Compound	Symmetry	Case	Method	Surface energy [J/m²]
BaSn2	P-3m1	(0001) surface	r²SCAN	0.67
tetragonal ReCs3O4(101)	I-42m	-	r2SCAN+rVV10	0.36
monoclinic Mg2Si2SbP3(11-1)	C2	-	r²SCAN	0.75
orthorhombic R-13(110)	Cmc21	-	r2SCAN+rVV10	0.09